[HSE06 on r2SCAN geometries] amorphous phase of InGaZnO4 (270 K/ps quench), O atom (bonded to 2 In and 1 Ga; 3.09 Å from the defect) at an O vacancy holding one H (charge -1; as H on metal; the missing O was bonded to 2 In and 2 Zn; nearest metals Zn at 1.8 Å, In at 2.1 Å, Zn at 2.1 Å, In at 2.4 Å and Ga at 3.3 Å) (remark: such values missed their lab check; a learned potential made the glass; it may ionize in a larger cell; metals trap two of the electrons, and in HSE06 such forms are almost never as stable as charge +1): quadrupole coupling C_Q of ¹⁷O = 5.04 MHz